DFT results

| compound | symmetry | system | method | remark | result |
|---|---|---|---|---|---|
| Ge2SbSe3 | P-1 | neutral Ge vacancy (3-fold site), 36-atom cell | HSE | - | electronic density of states near the Fermi level (within about 0.4 eV) 0.197 states/eV per atom |
| Sc4Ru2NiGa | R-3m | - | vdW-DF3-opt1 | - | electronic density of states near the Fermi level (within about 0.4 eV) 0.568 states/eV per atom |
| Mg1 Mn2 O8 | No. 164 | - | r2SCAN+D3(BJ) | - | formation energy from the elements -1.5 eV atom⁻¹ |
| Ni1 Pt1 Si1 | No. 129 | (001) slab, t_film = 12.0 Å | GGA-PBEsol | - | electron work function 4.9 eV |
| TaRh2Zn | I4/mmm | - | BEEF-vdW | - | electronic density of states near the Fermi level (within about 0.4 eV) 0.345 states/eV per atom |
| Nb3 W4 | No. 166 | (0001) slab, t_film = 12.9 Å | WC | - | electron work function 3.2 eV |
| Ge1 Mn1 Y1 | No. 62 | Fe incorporated on the Mn sublattice, site fraction 1/8 | PBEsol+DMFT | - | highest long-lived on-site d-electron moment in the paramagnetic (PM) phase 3.117 Bohr magnetons; largest instantaneous d-electron local moment 3.366 Bohr magnetons |
| Co4 Fe1 Pd3 | No. 6 | - | r²SCAN | - | electronic density of states near the Fermi level (within about 0.4 eV) 0.818 states/eV per atom; DOS spin polarization near EF -68.13 %; highest spin magnetic moment among all atomic sites 3.157 Bohr magnetons |
| Ag3 Ni4 Pd1 | No. 69 | - | r²SCAN | - | electronic density of states near the Fermi level (within about 0.4 eV) 0.852 states/eV per atom; DOS spin polarization near EF -64.78 %; highest spin magnetic moment among all atomic sites 0.658 Bohr magnetons |
| Hf1 S2 Se2 Zr1 | No. 6 | free-standing 2D crystal, layer number N = 1 | r2SCAN+D3(BJ) | - | cleaving energy 0.3 J m⁻² |
| Mo1 Ta4 | No. 166 | (10-11) slab, t_film = 11.5 Å | TM | - | electronic density of states near the Fermi level (within about 0.2 eV) 1.030 states/eV per atom |
| Co1 Fe10 Ni1 | No. 2 | - | SevenNet-0 (machine-learned potential) | - | formation energy from the elements 0.0 eV atom⁻¹ |
| Ge6 Ta1 Zr2 | No. 21 | (001) slab, t_film = 20.8 Å | GGA-PBEsol | - | surface energy per unit area 1.7 J m⁻² |
| Pd5 V1 | No. 65 | - | HSE | doubtful: it includes the strain energy of another functional's geometry | formation energy from the elements -0.4 eV atom⁻¹ |
| L10 AuCu | No. 123 | Ag incorporated on the Au sublattice, with 25% silver | HSE | - | electronic density of states near the Fermi level (within about 0.4 eV) 0.231 states/eV per atom |
| zinc-blende ZnS | - | Re incorporated on the Zn sublattice, with 25% rhenium | LDA+U | doubtful: the moment doesn't fit the electron count, so bands are partly filled on this k-mesh | total spin magnetic moment of the cell 0.729 Bohr magnetons; highest spin magnetic moment among all atomic sites 0.244 Bohr magnetons |